Calculated properties

We ran GGA-PBEsol on B2 Ga2 Ta3 (Immm) (remark: doubtful: the cell and its end members may not have kept one structure) and found that its mixing energy relative to Ta3B4 and Ta3Ga4 in the Immm structure is 213.5 meV/atom. When B1 Ga3 Ta3 (Imm2) is calculated with r²SCAN (remark: doubtful: the cell and its end members may not have kept one structure), the mixing energy relative to Ta3B4 and Ta3Ga4 in the Immm structure is 161.7 meV/atom.